Simulation summary

cubic Po (311) surface (No. 221), 11.9 Å film
functional: HSE12s
theoretical bandgap: 0.00 eV
experiment: bulk Po (Pm-3m): band gap 0 eV (metallic, no gap)

W2MoCo3 (Pmm2)
functional: hybrid DFT (HSE06)
remark: doubtful: it includes the strain energy of another functional's geometry
E_f: 0.63 eV atom⁻¹

tetragonal LaRhPdSi2 (No. 119)
functional: SevenNet-l3i5 (machine-learned potential)
remark: without LO-TO splitting
highest Γ-point phonon frequency: 322 cm-1

tetragonal Li2HfTiRh2Pb2 (No. 115)
functional: MACE-MPA-0+D3(BJ) (machine-learned potential)
V/N: 16.2 Å³ per atom

hexagonal Pt2Sn3 (No. 194), Sc_Sn defect (10-fold site), 4.17% Sc
functional: DFT (PBEsol)
DOS within ~0.4 eV of EF: 0.331 states/eV per atom

monoclinic VNbO4 (No. 15), Ni_V defect, 1 in 4
functional: AM05
remark: doubtful: the moment doesn't fit the electron count, so bands are partly filled on this k-mesh
total spin moment per cell: 6.819 μB
highest spin magnetic moment among all atomic sites: 1.482 μB

triclinic Bi4Y3InO12 (No. 1)
functional: DFT (PBEsol)
optical transition energy (median): 6.084 eV
mixing enthalpy with respect to Pna21 BiInO3 and Pna21 BiYO3: 2.807 meV/atom

tetragonal Sr2AlO3H (No. 107), Ga_Al defect, 1 in 9
functional: PET-OMAD-S (machine-learned potential)
energy of substitution: 2.88 eV

W2MoS4Se2 (P-6m2), Bi substituting for Mo, 1 in 4
functional: r2SCAN+D3(BJ)
a: 3.235 Å
lattice parameter c: 19.72 Å
⟨dNN⟩ (dopant site, 6-fold coordination): 2.768 Å
volume change per atom: 2.747 %

MgSnSi2O6, neutral V_O defect (next to 1 Mg and 2 Si) in a sheet, 30-atom cell
functional: hybrid DFT (HSE06)
theoretical maximum gap around the Fermi energy: 2.871 eV
theoretical HOMO-LUMO gap: 2.871 eV

rhombohedral ScBr3 (No. 148), ultrathin sheet, 2 layers
functional: HSE06+D3
theoretical bandgap: 4.45 eV
experiment: bulk ScBr3 (R-3): optical gap 3.5 eV (p to d band edge, approximate, optical absorption)

monoclinic Ta3NbAs4Se4 (No. 5)
functional: DFT (r2SCAN)
average distance between Ta and its 9 nearest neighbours: 2.746 Å
average distance between Nb and its 9 nearest neighbours: 2.753 Å

monoclinic Hf2PdNiSi4 (No. 6), Sb_Si defect (site 4 of 4), 1 in 16
functional: DFT (r2SCAN)
a: 6.067 Å
unit cell dimension b: 3.074 Å
lattice parameter c: 6.814 Å
⟨dNN⟩ (dopant site, 10-fold coordination): 2.870 Å
volume change per atom: 2.247 %

Al7P2As5 (Imm2), neutral As vacancy (site 3 of 3), 28-atom cell
functional: optB88-vdW
total spin moment per cell: 0.954 μB
highest spin magnetic moment among all atomic sites: 0.061 μB

CsB3H8 (Cmcm), neutral H vacancy (site 1 of 3), 72-atom cell
functional: DFT (r2SCAN)
theoretical HOMO-LUMO gap: 1.420 eV

Mg7ScRh2Ag6 (I4mm)
functional: DFT (PBEsol)
V/N: 17.1 Å³ per atom